Calculated properties

Crystal & Symmetry & System & Theory & Remark & Result \\
\hline
Ag2BeSiSe4 & I-4 & Se on Si's site & r2SCAN with HSE06 band edges & further charges may be stable & (0/1-) thermodynamic transition level above the valence band edge 1.50 eV; (0/1-) thermodynamic transition level below the conduction band edge 0.94 eV; (1-/2-) thermodynamic transition level above the valence band edge 1.66 eV; (1-/2-) thermodynamic transition level below the conduction band edge 0.78 eV \\
V5Ge3 & P63/mcm & (0001) surface, ending in 2 V over V3Ge3 & r2SCAN & - & work function Φ 3.4 eV \\
triclinic SbOF3 & P-1, #2 & (001)-oriented surface, terminated by F over F & r2SCAN+rVV10 & - & surface formation energy 0.3 J/m2 \\
orthorhombic Ba3Al2Si2 & Immm, #71 & V_Ba^{0}, Wyckoff 4j, x = 0.5, y = 0, z = 0.18, barium-rich growth & r2SCAN & - & formation energy without structural relaxation 2.49 eV \\
YCuS2 & Pnma & Cr on Cu's site & r2SCAN with HSE06 band edges & - & ZPL of the conduction-band-to-defect transition (initial charge state +1) 1.61 eV; reorganization energy for electron capture by the q = +1 defect 0.33 eV; average phonon energy ⟨ħω⟩ for electron trapping at a defect of charge +1 32 meV; lower-bound estimate of the Huang–Rhys parameter S for electron trapping in charge state +1 10.1; classical NMP barrier (e⁻ capture, initial charge state +1) 1.26 eV; luminescence peak if a centre of charge +1 captures an electron radiatively 1.28 eV \\
cubic perovskite CsYbF3 & - & (110)-oriented surface, terminated by CsYbF over 2 F and, on the other side, terminated by 2 F over CsYbF & r2SCAN & - & average of the principal surface stresses (mean of both faces, tension positive) 0.9 N/m \\
trigonal Ba2H3Br & P-3m1, #164 & (10-11)-oriented surface, terminated by half a layer of H over H and Ba & r2SCAN & - & perpendicular relaxation of the outermost hydrogen atoms away from the slab's central plane -0.58 angstrom \\
orthorhombic Sc5Al & Cmmm, #65 & (010)-oriented surface, terminated by Sc over Sc and ScAl & r2SCAN & - & work function Φ 3.6 eV \\
orthorhombic Ca2MgAs2 & Cmc2_1, #36 & Cr_Mg, at the chemical potential limit most favorable to the defect & r2SCAN+rVV10 with HSE06 band edges & - & defect formation energy with EF halfway between the VBM and CBM 0.55 eV \\
AgZnScF6 & P-31c & (10-12) surface, ending in 2 F over 2 F and ZnSc, from the bulk band edges & HSE06 & - & conduction band minimum below the vacuum level 3.3 eV \\
monoclinic C7H8O2S & P2_1/c, #14 & V_C^{0}, 4e site (0.44, 0.54, 0.78), under C-rich conditions & r2SCAN+rVV10 & - & net moment change 0.0 μB \\
tetragonal AgCuAl2Se4 & I-42m, #121 & F_Se & r2SCAN with HSE06 band edges & - & (1+/1-) thermodynamic transition level above the valence band edge 1.07 eV; (1+/1-) thermodynamic transition level below the conduction band edge 0.67 eV \\
trigonal GeSb4Te6S & P-3m1, #164 & (0001)-oriented surface, terminated by Te over Sb and S, from the bulk band edges & r2SCAN+rVV10 & - & IP 4.6 eV \\
Ca5Pd2Au & I4/mcm & (101) surface, ending in half a plane of Ca over Ca and Pd & r2SCAN & - & work function Φ 2.7 eV \\
orthorhombic BaGa2Se4 & Cccm, #66 & N_Se, 8l Wyckoff site, x = 0.24, y = 0.91, z = 0 & r2SCAN+rVV10 with HSE06 band edges & - & ZPL of the conduction-band-to-defect transition (initial charge state 0) 1.92 eV; reorganization energy for electron capture by the q = 0 defect 0.85 eV; average phonon energy ⟨ħω⟩ for electron trapping at a defect of charge 0 22 meV; lower-bound estimate of the Huang–Rhys parameter S for electron trapping in charge state 0 37.8; classical NMP barrier (e⁻ capture, initial charge state 0) 0.34 eV; luminescence peak if a centre of charge 0 captures an electron radiatively 1.07 eV \\
orthorhombic YCuHfS4 & Imma, #74 & (110)-oriented surface, terminated by half a layer of Cu over YHfS4, from the bulk band edges & HSE06 & - & IP 5.6 eV \\